{"formula": "CaMnRuSi2", "sg": "I-4m2", "case": "spins up-up-down", "xc": "BEEF-vdW", "magnetic moment [μB/atom]": 0.16}